Computed values

Li2HPSe4 (P1) was studied in LC-ωPBE, where its calculated E$_{gap}$ equals 7.70 eV.
Within rSCAN, Sc$_{3}$O (P6$_{3}$22) is found to have a calculated E$_{gap}$ of 0.00 eV.